{"formula": "clean Ru(0001)", "case": "MoCl5 adsorbed on a full inhibitor layer of trimethoxy(propyl)silane (bound by Si(nPr)(OMe)3 → SiC6H15O3* + ½ H2; 1.9 per nm²), less one molecule per cell,, 1.57 nm² cell", "xc": "r²SCAN+rVV10", "remark": "not checked against measurements", "molecular adsorption energy (negative if bound) [eV]": -6.24}
{"formula": "Si(100)-(2×1), with one OH and one H on each dimer, and every OH on the same side of the row", "case": "Mo(CO)6 adsorbed, 1.18 nm² cell", "xc": "HSE06-D3(BJ)//r²SCAN+rVV10", "remark": "not checked against measurements", "molecular adsorption energy (negative if bound) [eV]": -0.57}